Computed values

Y2ZrRh3 (space group P-3m1), (10-10) surface, 4.1 Å film | r2SCAN meta-GGA | theoretical E_g 0.00 eV
tetragonal CrFe3Ir4 (100) surface (space group I4/mmm, no. 139), 3.7 Å thick film | DFT (PBEsol) (remark: doubtful) | average DOS within approximately ±0.2 eV of the Fermi level 1.259 states/eV per atom | spin polarisation in the vicinity of the Fermi level -7.68 % | largest single-site spin moment (m_max) 2.655 Bohr magnetons
ZrTa2Si2 (space group P4/mbm) | r²SCAN+D3(BJ)-ATM+SOC (remark: doubtful: it includes the strain energy of another functional's geometry) | E_f -0.71 eV per atom
monoclinic Co2SnGe (space group P2_1/c, no. 14) | HSE06 hybrid DFT (remark: doubtful: it includes the strain energy of another functional's geometry) | E_f 0.16 eV per atom
rhombohedral Sr2PtAl (11-20) surface (space group R3m, no. 160), 4.3 Å thick film | MS-B86bl | work function 2.40 eV
orthorhombic Hf5In3 (space group Cmmm, no. 65), neutral missing hafnium atom (site 3 of 3), hafnium-rich, 32 atoms/cell | SevenNet-0 (machine-learned potential) | ΔE_f 1.53 eV
tetragonal Ti2PdGe2 (space group P4/mbm, no. 127) | r²SCAN+SOC | V/N 15.7 Å³/atom
orthorhombic Mg3LaY2Ag3 (space group Amm2, no. 38) | PET-OMat-S (machine-learned potential) | V/N 24.6 Å³/atom
PdGeBi (space group C2/m), (100) surface, 13.1 Å film | r2SCAN meta-GGA | γ_surf 0.50 J/m^2
monoclinic B6As5Sb (space group Pm, no. 6), gallium-for-boron substitution (site 6 of 6), 1/24 substitution | PET-MAD-S 1.6 (machine-learned potential) | substitution energy E_sub 0.36 eV
HfZr3Se4H8 (space group R3m) | HSE06 hybrid DFT | E_f -0.91 eV per atom
Ta4VMn5 (space group P4/mmm) | PET-OMat-S (machine-learned potential) | modulus of rigidity (Hill average) 103.0 GPa | Hill-averaged Young's modulus 268.3 GPa | elastic stiffness constant C11 427.4 GPa | elastic stiffness constant C12 123.5 GPa | elastic stiffness constant C13 126.9 GPa | elastic stiffness constant C33 428.6 GPa